DFT results

RPBE//rev-vdW-DF2 gives Al(CH3CH(CH2)CH3)2(N(CH3)2) adsorbed on Al/Sc-terminated Al3Sc(111) (remark: the same calculation in rev-vdW-DF2 missed its lab check) an adsorption energy E_ads (negative = bound) of -0.05 eV and a ΔE_form (ref. Al(s), CH4(g), NH3(g), H2(g)) of 8.44 eV.
r2SCAN+rVV10 with HSE06 band edges predicts that a Ni-on-Ge substitution (Ni_Ge) in α-GeSe in Pnma, no. 62 (remark: such peaks were too low in GaN; this method missed its lab check on levels) has a peak emission energy Eem for electron capture at charge 0 (if radiative) of 0.48 eV.